DFT results

crystal  space group  system  method  remark  E$_{surf}$ [J m⁻²]
rock-salt SnAs  Fm-3m  (001) surface, 11.4 Å film  RPBE+D3  doubtful: it includes the strain energy of another functional's geometry  0.54
Ca2Pd2Ge  Fdd2  (100) surface, 9.9 Å film  PET-OMat-S (machine-learned potential)  -  0.99
InScO$_3$ (100)  C2/m, monoclinic  17.2 Å thick film  MACE-MPA-0+D3(BJ) (machine-learned potential)  -  1.20
SrSi2  P4332  (001) surface, 4.9 Å film  r2SCAN meta-GGA  -  0.90